{"compound": "W3Ti2", "space_group": "R-3m", "system": "+3% biaxial strain in the (0001) plane, other dimensions held", "method": "DFT (PBEsol)", "density of states N(E) averaged over approximately E_F ± 0.2 eV [states/eV per atom]": 1.216, "E_strained − E_unstrained [meV per atom]": 42.41, "mean in-plane normal stress in the tension-positive convention [GPa]": 13.48}
{"compound": "SrNi2Sb2", "space_group": "P-3m1", "method": "DFT (LDA)", "density of states N(E) averaged over approximately E_F ± 0.2 eV [states/eV per atom]": 0.603}
{"compound": "FeNiCo", "space_group": "Imm2", "method": "DFT (r2SCAN)", "density of states N(E) averaged over approximately E_F ± 0.2 eV [states/eV per atom]": 0.802, "mean Fermi velocity ⟨v_F⟩ [10⁵ m/s]": 3.190, "spin polarisation in the vicinity of the Fermi level [%]": -67.51, "largest local magnetic moment (spin contribution) [μ_B]": 2.924}
{"compound": "C54 TiSi2", "space_group": "Fddd", "system": "-1.6% biaxial strain in the (100) plane", "method": "optB88-vdW", "density of states N(E) averaged over approximately E_F ± 0.2 eV [states/eV per atom]": 0.357}
{"compound": "NiCuH3", "space_group": "Pm-3m", "system": "on the lattice of LiNiH3", "method": "DFT (r2SCAN)", "density of states N(E) averaged over approximately E_F ± 0.2 eV [states/eV per atom]": 0.149, "largest local magnetic moment (spin contribution) [μ_B]": 0.000}
{"compound": "Ru5TiSi4", "space_group": "P4/mmm", "method": "DFT (PBEsol)", "density of states N(E) averaged over approximately E_F ± 0.2 eV [states/eV per atom]": 0.224, "G_Hill [GPa]": 114.7, "isotropic Young's modulus in the Voigt–Reuss–Hill (VRH) scheme [GPa]": 301.0, "single-crystal elastic constant C11 [GPa]": 486.5, "single-crystal elastic constant C12 [GPa]": 142.8, "single-crystal elastic constant C13 [GPa]": 164.0}
{"compound": "Si3C", "space_group": "Imm2", "system": "-3% biaxial strain in the (001) plane", "method": "vdW-DF3-opt2", "density of states N(E) averaged over approximately E_F ± 0.2 eV [states/eV per atom]": 0.206, "E_strained − E_unstrained [meV per atom]": 17.86, "mean in-plane normal stress in the tension-positive convention [GPa]": -6.132}
{"compound": "CoMoZrHf", "space_group": "P4mm", "method": "SCAN", "density of states N(E) averaged over approximately E_F ± 0.2 eV [states/eV per atom]": 0.864, "mean Fermi velocity ⟨v_F⟩ [10⁵ m/s]": 3.854, "spin polarisation in the vicinity of the Fermi level [%]": -0.14, "largest local magnetic moment (spin contribution) [μ_B]": 1.324}
{"compound": "SrCaAu2Ga2", "space_group": "P-3m1", "system": "-0.75% uniaxial strain along [1-100]", "method": "hybrid DFT (HSE06)", "density of states N(E) averaged over approximately E_F ± 0.2 eV [states/eV per atom]": 0.440, "E_strained − E_unstrained [meV per atom]": 0.325, "uniaxial stress σ (positive in tension) [GPa]": -0.633}
{"compound": "GaNb6Ti", "space_group": "Amm2", "method": "optB88-vdW", "density of states N(E) averaged over approximately E_F ± 0.2 eV [states/eV per atom]": 1.128}
{"compound": "Zr2As", "space_group": "I4/mmm", "system": "at 4 GPa", "method": "hybrid DFT (HSE06)", "density of states N(E) averaged over approximately E_F ± 0.2 eV [states/eV per atom]": 0.477}
{"compound": "β-MgAgSb", "space_group": "P4/nmm", "method": "r²SCAN+rVV10", "density of states N(E) averaged over approximately E_F ± 0.2 eV [states/eV per atom]": 0.109}
{"compound": "CuNiMg2", "space_group": "Fm-3m", "method": "DFT (r2SCAN)", "density of states N(E) averaged over approximately E_F ± 0.2 eV [states/eV per atom]": 0.409, "mean Fermi velocity ⟨v_F⟩ [10⁵ m/s]": 8.095, "G_Hill [GPa]": 40.88, "isotropic Young's modulus in the Voigt–Reuss–Hill (VRH) scheme [GPa]": 106.2, "single-crystal elastic constant C11 [GPa]": 110.6, "single-crystal elastic constant C12 [GPa]": 76.56}
{"compound": "PbFeMn2", "space_group": "P4/mmm", "method": "PBEsol+SOC", "density of states N(E) averaged over approximately E_F ± 0.2 eV [states/eV per atom]": 0.824, "largest local magnetic moment (spin contribution) [μ_B]": 2.872, "magnitude of the largest atomic orbital magnetic moment [μ_B]": 0.058}
{"compound": "WV", "space_group": "Fd-3m", "system": "+1.5% biaxial strain in the (111) plane, other dimensions held", "method": "r²SCAN+SOC", "density of states N(E) averaged over approximately E_F ± 0.2 eV [states/eV per atom]": 0.966, "mean Fermi velocity ⟨v_F⟩ [10⁵ m/s]": 4.713, "E_strained − E_unstrained [meV per atom]": 10.92, "mean in-plane normal stress in the tension-positive convention [GPa]": 7.663}
{"compound": "NaCl-type chromium monocarbide", "system": "-1.6% biaxial strain in the (110) plane", "method": "DFT (r2SCAN)", "density of states N(E) averaged over approximately E_F ± 0.2 eV [states/eV per atom]": 0.507, "mean Fermi velocity ⟨v_F⟩ [10⁵ m/s]": 2.698, "spin polarisation in the vicinity of the Fermi level [%]": 72.54, "largest local magnetic moment (spin contribution) [μ_B]": 1.970, "E_strained − E_unstrained [meV per atom]": 6.632, "mean in-plane normal stress in the tension-positive convention [GPa]": -7.867}